amorphous Si70N30 at 2.581 g/cm³ was studied in r2SCAN+rVV10 (remark: a learned potential made the glass), where its elastic modulus (E) equals 159.605 GPa, its average CN equals 3.700, its average bond length equals 2.073 Å, its ΔE_f equals -0.363 eV/atom and its P equals -1.758 GPa.